## BaLaNSe (Pca21)
PBEsol results
volume per atom: 29.3 Å³/atom

## STeW (F-43m)
r2SCAN results
volume per atom: 22.7 Å³/atom